formula & system & functional & remark & Δ(ΔBE) vs. crystalline In2O3 (mean O 1s BE minus mean In 3d BE) [eV] & avg. O 1s − Ga 2p BE separation shift (sample minus β-Ga2O3 crystal) [eV] & Δ(ΔBE) vs. crystalline ZnO (mean O 1s BE minus mean Zn 2p BE) [eV] \\
\hline
amorphous InGaZnO4 of low density (5.53 g/cm³) & defect-free, quenched sample 2 & LAK ΔSCF on r2SCAN geometries & such values missed their lab check; a learned potential made the glass & 0.25 & -0.19 & -0.30 \\